* Cd2STe (P3m1): Stillinger-Weber (force field) volume 29 Å³ per atom
* Sc3InO6 (R3): GGA-PBE mean electron mass 0.59 electron masses
* Ga2PSb (R3m): GGA-PBE volume 25 Å³ per atom
* YLu (R-3m): SevenNet-l3i5 (machine-learned potential) volume 31 Å³ per atom